Simulation summary

ZrTiIr4Cu2 [P4/mmm], -2% biaxial strain parallel to (100) by r²SCAN => density of states within about 0.4 eV of the Fermi level 0.714 states/eV per atom, energy relative to the unstrained cell 13.25 meV/atom, mean in-plane stress, positive in tension -7.419 GPa